Compound  System  Functional  Fe IAO atomic charge [e]  Intrinsic atomic orbital charge on the oxalate ligand [e]  Average IAO charge per water ligand [e]  Highest IAO charge on any H atom [e]  Integrated spin density on Fe
[Fe(C2HO4)(H2O)5]2+ in water  octahedral, sextet, ligand bound by 1 carboxyl O, protonated at carboxyl O; ligand, in any protonation state: oxalate  ωB97M-V/SMD//B3LYP-D4 with no outer waters  1.98  -0.63  0.13  0.454  4.37